r²SCAN predicts that Zr6Zn5Sn in Immm has an unscreened free-electron (Drude) plasma energy of 3.18 eV, a lowest principal unscreened plasma frequency of 2.85 eV, an energy of the lowest plasmon mode of 15.31 eV, an absorptance averaged over the solar spectrum in the opaque limit of 44 %, a light transmittance τv of a 10 nm layer of 28 % and a hyperbolic window width of 0.00 eV. r²SCAN predicts that WAlGe in P3212 has an unscreened free-electron (Drude) plasma energy of 2.84 eV, a lowest principal unscreened plasma frequency of 2.35 eV, an energy of the lowest plasmon mode of 20.64 eV, an absorptance averaged over the solar spectrum in the opaque limit of 55 %, a light transmittance τv of a 10 nm layer of 26 % and a hyperbolic window width of 0.00 eV. r2SCAN+rVV10 predicts that Ta2RhS6 in C2/m has an unscreened free-electron (Drude) plasma energy of 2.43 eV, a lowest principal unscreened plasma frequency of 0.31 eV, an energy of the lowest plasmon mode of 22.11 eV, an absorptance averaged over the solar spectrum in the opaque limit of 65 %, a light transmittance τv of a 10 nm layer of 47 % and a hyperbolic window width of 0.48 eV. r2SCAN+rVV10 gives RhTe2S6 in C2/m an unscreened free-electron (Drude) plasma energy of 1.46 eV, a lowest principal unscreened plasma frequency of 0.66 eV, an energy of the lowest plasmon mode of 7.30 eV, an interband absorption onset energy of 0.39 eV, an absorptance averaged over the solar spectrum in the opaque limit of 64 % and a light transmittance τv of a 10 nm layer of 38 %. r²SCAN predicts that CoHf2 in Pnma has an unscreened free-electron (Drude) plasma energy of 3.09 eV, a lowest principal unscreened plasma frequency of 2.67 eV, an energy of the lowest plasmon mode of 17.06 eV, an absorptance averaged over the solar spectrum in the opaque limit of 47 %, a light transmittance τv of a 10 nm layer of 21 % and a hyperbolic window width of 0.00 eV. r²SCAN gives Zn2AgMg3Y3 in P-62m an unscreened free-electron (Drude) plasma energy of 3.57 eV, a lowest principal unscreened plasma frequency of 2.74 eV, an energy of the lowest plasmon mode of 3.77 eV, a transparency window width above the plasmon energy of 0.00 eV, a localised surface plasmon Q factor (−ε1/ε2) for 633 nm light of 0.72 and an absorptance averaged over the solar spectrum in the opaque limit of 36 %. r²SCAN predicts that Ga2AgSr in R-3m has an unscreened free-electron (Drude) plasma energy of 4.73 eV, a lowest principal unscreened plasma frequency of 2.54 eV, an energy of the lowest plasmon mode of 11.73 eV, a localised surface plasmon Q factor (−ε1/ε2) for 633 nm light of 0.48, an absorptance averaged over the solar spectrum in the opaque limit of 42 % and a light transmittance τv of a 10 nm layer of 45 %. r²SCAN gives SnIrBa in C2/m an unscreened free-electron (Drude) plasma energy of 2.44 eV, a lowest principal unscreened plasma frequency of 1.14 eV, an energy of the lowest plasmon mode of 11.04 eV, an absorptance averaged over the solar spectrum in the opaque limit of 52 %, a light transmittance τv of a 10 nm layer of 34 % and a hyperbolic window width of 0.00 eV.